We ran r2SCAN on BaInSn intermetallic (P3m1, trigonal) and found that its Bader partial charge averaged over Ba sites is 1.25 e, its Bader partial charge averaged over In sites is -0.42 e and its Bader partial charge averaged over Sn sites is -0.82 e.

We ran r2SCAN+rVV10 on C₆H₁₈SSi₂ (C2/c, monoclinic) and found that its Pugh's ductility index (B/G) is 2.45, its vl is 3.15 km s⁻¹, its shear wave velocity is 1.62 km s⁻¹, its average acoustic velocity is 1.81 km s⁻¹, its TD is 252 K and its minimum lattice thermal conductivity is 0.77 W/m-K.

When CaNi₄Cu intermetallic (F-43m, cubic) is calculated with r2SCAN, the interband contribution to ε2 at 0.5 eV is 97, the interband contribution to ε2 at 0.75 eV is 60, the interband contribution to ε2 at 1 eV is 44, the interband contribution to ε2 at 1.25 eV is 32, the interband contribution to ε2 at 1.5 eV is 26 and the interband contribution to ε2 at 2 eV is 20.

We ran r2SCAN+rVV10 on potassium lanthanum neptunium sulfide (K₄LaNp₃S₈) (R-3m, rhombohedral) and found that its density-of-states mass of conduction electrons is 0.56 m0, its CB effective density of states at 300 K is 1.1e+19 cm⁻³, its E(next same-spin CB) − E(lowest CB) is 0.00 eV, its exchange splitting between the conduction band minima of the two spin channels is 0.41 eV, its effective mass of a hole (m*h) is 1.6 m0 and its hole DOS effective mass is 2.1 m0.

We ran r2SCAN on Hf₃ZnGa₃ intermetallic (C2/m, monoclinic) and found that its plasma frequency ωp is 2.97 eV, its r.m.s. Fermi speed is 3.88 ×10⁵ m/s, its bulk resistivity × electron mean free path is 23.3 ×10⁻¹⁶ Ω m², its minimum plasma energy ħω_p is 2.47 eV, its maximum plasma frequency is 3.58 eV and its ρ × λ (best axis) is 16.1 ×10⁻¹⁶ Ω m².

When zincblende MgS is calculated with r2SCAN, the number of electrons in occupied 3p states per S atom is 5.5 and the occupied S 3p band centre relative to the VBM is -1.24 eV.

We ran r2SCAN on rhodium iridium telluride (RhIr₂Te₆) (C2/m, monoclinic) and found that its number of electrons in occupied 4d states per Rh atom is 8.3, its band center ε_4d − EF of occupied Rh states is -3.24 eV, its number of electrons in occupied 5d states per Ir atom is 8.0, its band center ε_5d − EF of occupied Ir states is -3.21 eV, its number of electrons in occupied 5s states per Te atom is 1.8 and its band center ε_5s − EF of occupied Te states is -12.16 eV.

We ran r2SCAN on Li₂PtAl₂ intermetallic (R-3m, rhombohedral) and found that its density of states at the Fermi level is 0.24 per eV per atom.

We ran r2SCAN on barium copper germanide (BaCu₆Ge₂) (P4/mmm, tetragonal) and found that its plasma frequency ωp is 4.99 eV, its r.m.s. Fermi speed is 6.56 ×10⁵ m/s, its bulk resistivity × electron mean free path is 13.7 ×10⁻¹⁶ Ω m², its minimum plasma energy ħω_p is 3.12 eV, its maximum plasma frequency is 5.70 eV and its ρ × λ (best axis) is 10.6 ×10⁻¹⁶ Ω m².

We ran r2SCAN on zirconium molybdenum nitride (Zr₅MoN₆) (C2/m, monoclinic) and found that its Zr–N nearest-neighbor distance is 2.24 Å and its Mo–N nearest-neighbor distance is 2.28 Å.

We ran HSE06 on cesium rubidium manganese fluoride (CsRbMnF₅) (Pmmm, orthorhombic) and found that its calculated Eg is 4.11 eV.

We ran HSE06 on potassium gallium arsenide (K₆GaAs₃) (P2₁/m, monoclinic) and found that its calculated Eg is 1.00 eV.

We ran r2SCAN on Nb₂Fe₃Ga intermetallic (P6₃/mmc, hexagonal) and found that its Bader partial charge averaged over Nb sites is 0.82 e, its Bader partial charge averaged over Fe sites is -0.38 e and its Bader partial charge averaged over Ga sites is -0.50 e.

We ran r2SCAN on Ir₅Al intermetallic (Cmmm, orthorhombic) and found that its R at λ = 450 nm is 64 %, its R at λ = 550 nm is 66 %, its R at λ = 633 nm is 68 % and its R at λ = 650 nm is 68 %.

We ran r2SCAN on gold indium antimonide (Au₃In₂Sb₂) (C2/m, monoclinic) and found that its elastic stiffness constant C44 is 18.8 GPa, its elastic stiffness constant C55 is 26.7 GPa, its elastic stiffness constant C66 is 17.9 GPa, its elastic stiffness constant C15 is -10.5 GPa, its elastic stiffness constant C25 is 0.3 GPa and its elastic stiffness constant C35 is 0.4 GPa.

When rubidium molybdenum fluoride (Rb₄MoF₁₀) (Cm, monoclinic) is calculated with r2SCAN, the energy separation ΔE to the next valence band is 0.10 eV.

When rubidium protactinium uranium selenide (Rb₃Pa₂USe₆) (C2/m, monoclinic) is calculated with r2SCAN+rVV10, the density of states at the Fermi level is 0.59 per eV per atom.

When SnCs₂Ge₃O₉ (P6₃/m, hexagonal) is calculated with r2SCAN shifted to the HSE06 gap, the refractive index extrapolated to infinite wavelength is 1.73, the high-frequency dielectric constant ε∞ is 2.98, the refractive index n (λ = 589 nm) is 1.75, the zero-frequency electronic birefringence Δn(0) is 0.031, the birefringence at 589 nm is 0.033 and the Abbe coefficient is 48.

When Cs2CuNbS4 (Fddd) is calculated with r2SCAN+rVV10, the average volume per atom is 29.8 Å³/atom.

We ran r2SCAN on Ag5VO4F2 (Amm2) and found that its number of electrons in occupied 2p states per F atom is 5.7 and its occupied F 2p band centre relative to the VBM is -3.92 eV.

We ran r2SCAN on Ti₆MnBi₂ intermetallic (P-62m, hexagonal) and found that its average volume per atom is 18.7 Å³/atom.

We ran r2SCAN on niobium manganese arsenide (NbMnAs) (Pnma, orthorhombic) and found that its elastic stiffness constant C44 is 96.1 GPa, its elastic stiffness constant C55 is 75.1 GPa and its elastic stiffness constant C66 is 129 GPa.

We ran r2SCAN+rVV10 on C₁₀H₁₃NO₅ (P-1, triclinic) and found that its mh* at 6° from [1−10] is 2.8 m0 and its mh* at 6° from [110] is 9.8 m0.

We ran r2SCAN+rVV10 on MnSb₂Se₄ (C2/m, monoclinic) and found that its hole DOS effective mass is 2.2 m0, its hole effective density of states (Nv) at 300 K is 8.1e+19 cm⁻³ and its VB1–VB2 splitting in the spin channel of the VBM is 0.10 eV.

We ran r2SCAN on sodium beryllium fluoride (Na₂Be₂F₇) (C2/m, monoclinic) and found that its saturation magnetisation μ_0M_s is 0.082 T.

When K2AuSbCl6 (P1) is calculated with r2SCAN+rVV10, the number of electrons in occupied 5p states per Sb atom is 2.0, the number of electrons in occupied 3p states per Cl atom is 5.5 and the occupied Cl 3p band centre relative to the VBM is -2.66 eV.

We ran r2SCAN on BaLa₂In₃ intermetallic (P4/mmm, tetragonal) and found that its bulk modulus is 40 GPa.

When sodium strontium beryllium fluoride (Na₂SrBe₂F₈) (R-3m, rhombohedral) is calculated with r2SCAN, the Vzz at the Na nucleus is -0.85 ×10²¹ V/m², the asymmetry parameter of the electric field gradient at Na is 0.00, the Na NQCC (absolute value) is 2.14 MHz, the highest NQR transition frequency for Na is 1.07 MHz, the Vzz at the Sr nucleus is -12.1 ×10²¹ V/m² and the asymmetry parameter of the electric field gradient at Sr is 0.00.

We ran r2SCAN on WNi₂Rh intermetallic (Pmmn, orthorhombic) and found that its interband contribution to ε2 at 0.5 eV is 50, its interband contribution to ε2 at 0.75 eV is 46, its interband contribution to ε2 at 1 eV is 39, its interband contribution to ε2 at 1.25 eV is 42, its interband contribution to ε2 at 1.5 eV is 42 and its interband contribution to ε2 at 2 eV is 44.

We ran r2SCAN on HfFeAl₃ intermetallic (Pnma, orthorhombic) and found that its Fe–Al nearest-neighbor distance is 2.36 Å and its Hf–Fe nearest-neighbor distance is 2.79 Å.

We ran r2SCAN on V₈Al₇ intermetallic (P4₂/mnm, tetragonal) and found that its heat of formation is -0.23 eV/atom.

When ZnRh2O4 (Fd-3m) is calculated with r2SCAN with spin–orbit coupling, the hole-band spin splitting is 0.00 meV, the spin-splitting parameter α of the valence band is 0.00 eV Å, the SOC-induced conduction-band spin splitting is 0.00 meV and the linear spin-splitting coefficient of the conduction band is 0.00 eV Å.